First-principles data

Compound; Space group; System; Method; Remark; Result
hexagonal La2O3; -; V_La-V_O; DFT-r2SCAN; the host may rearrange around v_La–v_O(+1); (+/-) transition level above the valence band 0.57 eV
orthorhombic Sr3AlAs3; Cmce; Co_Al; r²SCAN+rVV10 with HSE06 band edges; -; "(+/0) donor level above the valence band 0.17 eV; (+/0) donor level below the conduction band 1.42 eV; (0/-) acceptor level above the valence band 0.72 eV; (0/-) acceptor level below the conduction band 0.86 eV"